Compound, System, Functional, Remark, Result
the gas-phase protolysis Rh(MeCp)(chd) + CH3CH2OH → Rh(CH3CH2O)(chd) + MeCpH, "MeCpH: 1-methylcyclopentadiene, chd: 1,3-cyclohexadiene", transition-state theory with Eckart tunneling on PBE0-D3(BJ)//ωB97X-D3(BJ), the same calculation in ωB97M-V missed its lab check on rates, "log10 of the rate constant in cm³ molecule⁻¹ s⁻¹ (100 °C, high-pressure limit) -32.7; log10 of the rate constant in cm³ molecule⁻¹ s⁻¹ (200 °C, high-pressure limit) -28.8; log10 of the rate constant in cm³ molecule⁻¹ s⁻¹ (300 °C, high-pressure limit) -26.4; log10 of the rate constant in cm³ molecule⁻¹ s⁻¹ (400 °C, high-pressure limit) -24.7"
subsurface P interstitial in Pt(111), "2.1 P atoms/nm², lowest-energy site 2.15–4.3 Å below the surface", rev-vdW-DF2, "this method missed its lab check on pure metals; a whole plane shifted sideways, so it may depend on the slab's size", "absorption energy (P taken from gaseous PH3 minus 3/2 H2, negative if exothermic) 0.12 eV; energy relative to P on the surface 2.55 eV"
bare MgO(100), "ordered monolayer of the alcohol C10H5F17O (R-OH → RO* + H*, R = 1H,1H,2H,2H-perfluorodecyl, H* on a surface anion), 2.84 molecules per nm², 1 per cell", optB88-vdW on rev-vdW-DF2 geometries, "this kind of calculation missed its lab check; such changes were mostly too negative; protons moved, so the layer isn't quite the equation's product", "change in work function on coating (the step in the vacuum level, with no band bending) 0.09 eV"
"I-substituted 2H-MoS2 (P63/mmc, 6.25% of the S sublattice, 2.3×10²¹ dopants/cm³)", "bulk, supercell model with neutral dopants, fixed undoped r2SCAN+rVV10 lattice, Wyckoff site symmetry 3m", r²SCAN+rVV10, not checked against measurements, mean nearest-neighbor distance of I 2.781 Å; displacement of I from the lattice site 0.39 Å; mean nearest-neighbor distance of the replaced atom in the undoped host 2.405 Å